Calculated properties

tetragonal Ba2 Mg1 Mo1 O6 (P4/mmm, no. 123), ordered, space group P4/mmm, 33% unlike pairs by PET-OMat-S+D3(BJ) (machine-learned potential) => energy relative to the Fm-3m order 182.2 meV/atom
monoclinic Cu2 S1 Si1 Te3 Zn1 (Pc, no. 7) by DFT-HSE06 => calculated smallest direct gap 1.244 eV, median energy of the optical transitions 4.988 eV